{"compound": "hexagonal Zr4P3Te", "space_group": "P-6m2, No. 187", "system": "wavelength: 633, thickness: 10", "method": "PBEsol", "lowest of the three principal plasma energies [eV]": 3.20, "intermediate-to-maximum principal plasma frequency ratio": 1, "reflectivity at 633 nm [%]": 49, "Q_LSP (−ε′/ε″) at 633 nm": 0.00, "L* value": 75, "CIE a*": -1}
{"compound": "orthorhombic Y2Pt", "space_group": "Pnma, No. 62", "system": "wavelength: 633, thickness: 10", "method": "r2SCAN", "lowest of the three principal plasma energies [eV]": 2.05, "reflectivity at 633 nm [%]": 51, "Q_LSP (−ε′/ε″) at 633 nm": 0.00, "L* value": 78, "CIE a*": -4, "b* (yellowness/blueness)": 9}
{"compound": "tetragonal Hf4N5", "space_group": "I4/m, No. 87", "method": "r2SCAN", "lowest of the three principal plasma energies [eV]": 3.58, "α_sol (flat surface) [%]": 62, "Q_LSP (−ε′/ε″) at 633 nm": 0.00, "reflectivity at 633 nm [%]": 14, "daylight transmittance at a film thickness of 10 nm [%]": 78}
{"compound": "tetragonal BaMgBiAs", "space_group": "I4/mmm, No. 139", "method": "r2SCAN+rVV10", "lowest of the three principal plasma energies [eV]": 0.10, "α_sol (flat surface) [%]": 52, "Q_LSP (−ε′/ε″) at 633 nm": 0.00, "reflectivity at 633 nm [%]": 20}
{"compound": "orthorhombic Ag2BeCl6", "space_group": "C222, No. 21", "method": "r2SCAN+rVV10", "lowest of the three principal plasma energies [eV]": 0.59, "α_sol (flat surface) [%]": 63, "Q_LSP (−ε′/ε″) at 633 nm": 0.00, "reflectivity at 633 nm [%]": 41, "polarization-dependent reflectance difference (633 nm) [points]": 75}
{"compound": "orthorhombic ZrRuB3", "space_group": "Cmcm, No. 63", "system": "wavelength: 450, thickness: 10", "method": "PBEsol", "lowest of the three principal plasma energies [eV]": 3.03, "reflectivity at 450 nm [%]": 52, "Q_LSP (−ε′/ε″) at 450 nm": 0.00, "L* value": 77, "CIE a*": 0.00, "b* (yellowness/blueness)": 0.00}
{"compound": "In7Ta4F24", "space_group": "P-1", "system": "wavelength: 633, thickness: 10", "method": "r2SCAN+rVV10", "lowest of the three principal plasma energies [eV]": 0.00, "intermediate-to-maximum principal plasma frequency ratio": 0.70, "spectral width of the transparent region above the lowest plasmon frequency [eV]": 0.91, "reflectivity at 633 nm [%]": 31, "Q_LSP (−ε′/ε″) at 633 nm": 0.00, "L* value": 64}
{"compound": "rhombohedral CaThSe2", "space_group": "R-3m, No. 166", "method": "r2SCAN", "lowest of the three principal plasma energies [eV]": 2.24, "α_sol (flat surface) [%]": 56, "Q_LSP (−ε′/ε″) at 633 nm": 0.06, "reflectivity at 633 nm [%]": 28, "VLT of a 10 nm film [%]": 69}
{"compound": "tetragonal CdIn2", "space_group": "I4/mmm, No. 139", "system": "wavelength: 4000, thickness: 10", "method": "r2SCAN", "lowest of the three principal plasma energies [eV]": 9.97, "intermediate-to-maximum principal plasma frequency ratio": 1, "reflectivity at 4000 nm [%]": 98, "Q_LSP (−ε′/ε″) at 4000 nm": 2.44, "L* value": 96, "CIE a*": 0.00}
{"compound": "trigonal GaSi2N2", "space_group": "P-3m1, No. 164", "system": "wavelength: 633, thickness: 10", "method": "PBEsol", "lowest of the three principal plasma energies [eV]": 0.44, "spectral width of the transparent region above the lowest plasmon frequency [eV]": 1.13, "reflectivity at 633 nm [%]": 67, "Q_LSP (−ε′/ε″) at 633 nm": 1.14, "L* value": 82, "CIE a*": -7}
{"compound": "Na2MgP", "space_group": "P4/nmm", "method": "r2SCAN+rVV10", "lowest of the three principal plasma energies [eV]": 0.52, "α_sol (flat surface) [%]": 66, "Q_LSP (−ε′/ε″) at 633 nm": 0.00, "reflectivity at 633 nm [%]": 26, "daylight transmittance at a film thickness of 10 nm [%]": 48, "polarization-dependent reflectance difference (633 nm) [points]": 33}
{"compound": "trigonal ThC2", "space_group": "P3_121, No. 152", "system": "wavelength: 633, thickness: 10", "method": "r2SCAN+rVV10", "lowest of the three principal plasma energies [eV]": 2.40, "intermediate-to-maximum principal plasma frequency ratio": 1, "reflectivity at 633 nm [%]": 73, "Q_LSP (−ε′/ε″) at 633 nm": 1.18, "L* value": 87, "CIE a*": -6}
{"compound": "cubic ScMgCu4", "space_group": "F-43m, No. 216", "system": "wavelength: 633, thickness: 10", "method": "PBE", "lowest of the three principal plasma energies [eV]": 4.57, "reflectivity at 633 nm [%]": 66, "Q_LSP (−ε′/ε″) at 633 nm": 0.65, "L* value": 81, "CIE a*": 6, "b* (yellowness/blueness)": -2}
{"compound": "orthorhombic Sc3NiC4", "space_group": "Immm, No. 71", "method": "r2SCAN", "lowest of the three principal plasma energies [eV]": 1.61, "α_sol (flat surface) [%]": 53, "Q_LSP (−ε′/ε″) at 633 nm": 0.16, "reflectivity at 633 nm [%]": 46, "VLT of a 10 nm film [%]": 46}
{"compound": "rhombohedral SrCu2Ga", "space_group": "R-3m, No. 166", "system": "wavelength: 497, thickness: 10", "method": "r2SCAN", "lowest of the three principal plasma energies [eV]": 2.47, "intermediate-to-maximum principal plasma frequency ratio": 1, "spectral width of the transparent region above the lowest plasmon frequency [eV]": 0.00, "reflectivity at 497 nm [%]": 53, "Q_LSP (−ε′/ε″) at 497 nm": 0.64, "L* value": 81}
{"compound": "cubic YPd2In", "space_group": "Fm-3m, No. 225", "system": "wavelength: 633, thickness: 10", "method": "PBEsol", "lowest of the three principal plasma energies [eV]": 5.78, "reflectivity at 633 nm [%]": 61, "Q_LSP (−ε′/ε″) at 633 nm": 1.02, "L* value": 70, "CIE a*": 18, "b* (yellowness/blueness)": 20}